compound  case  theory  remark  result
freestanding (011)-oriented Hf0.5Zr0.5O2 thin film 8 cation layers thick, cut from the ferroelectric orthorhombic Pca2_1 phase  [001] polar axis, layer-by-layer Hf/Zr ordering, peroxide-type O adsorption on both faces (3 added O per face per 37 Å²)  one-shot HSE06 on r²SCAN+rVV10 orbitals and geometries  not checked against measurements; the k-mesh can miss a band edge  E_vac − E_CBM(bulk) at the positive polar face 2.74 eV; bulk-referenced electron affinity (negative polarization face) 3.90 eV
isolated slab with 6 metal-atom layers built from bulk non-polar Pbcn ZrO2 in the (001) orientation  indexed with a = 5.0 Å, b = 5.6 Å, c = 5.2 Å, coverage of 1 H2O per 28 Å² on each surface  r²SCAN+rVV10  not checked against measurements; the Pbcn crystal isn't quite a minimum; it may have no barrier to the lower form; sensitive to the arrangement of H; only metastable; the k-mesh can miss a band edge  Eea averaged over the two sides 1.89 eV
free-standing fluorite (Fm-3m) CeO2(100) slab with 6 cation layers  1 HCl adsorbed on each surface per 29 Å² cell  HSE06 on r²SCAN+rVV10 geometries  not checked against measurements; sensitive to the arrangement of H; the k-mesh can miss a band edge  χ (bulk CBM, two-surface average) 5.46 eV
a free-standing (10-10) film of 5 cation layers cut from hexagonal (P-3m1) La2O3  indexed on a 3.9 × 3.9 × 6.1 Å cell, bare  one-shot HSE06 on r²SCAN+rVV10 orbitals and geometries  not checked against measurements; the k-mesh can miss a band edge  χ (from bulk CBM, face with higher E_vac) 0.95 eV; electron affinity E_vac − EC (bulk EC, lower of the two faces' vacuum levels) 0.92 eV
a free-standing (011) film of 8 cation layers cut from antipolar orthorhombic (Pbca) HfO2  indexed on a 10.0 × 5.2 × 5.0 Å cell, with 6 H2O taken up on each face per 72 Å² cell  r²SCAN+rVV10  not checked against measurements; some molecules are loosely bound and turn easily; sensitive to the arrangement of H; the k-mesh can miss a band edge  χ (bulk CBM, two-surface average) 1.35 eV